Within r2SCAN, tetragonal MgNiZn2 [I4/mmm, tetragonal] is found to have a colour CIELAB (L*) of 82, a colour CIELAB (a*) of -2, a colour CIELAB (b*) of -2 and a colour CIELAB (C*) of 2.
hexagonal HfIr6Si4 [P-6m2, hexagonal] was studied in r2SCAN, where its mean Bader charge (Hf) equals 1.99 e, its mean Bader charge (Ir) equals -1.23 e and its mean Bader charge (Si) equals 1.35 e.